{"compound": "silica", "space_group": "I4̄2d, #122", "system": "Au incorporated on the Si sublattice, sublattice concentration 1/16", "method": "r2SCAN", "net magnetic moment of the simulation cell (spin only) [μ_B]": 1, "highest spin moment of any atom [μ_B]": 0.225}
{"compound": "La₃Mn₂Sb₃O₁₄", "space_group": "R3̄m, #166", "system": "Cu incorporated on the Mn sublattice (8-fold site), sublattice concentration 1/4", "method": "r2SCAN", "remark": "doubtful: the moment doesn't fit the electron count, so bands are partly filled on this k-mesh", "net magnetic moment of the simulation cell (spin only) [μ_B]": 15.09, "highest spin moment of any atom [μ_B]": 4.233}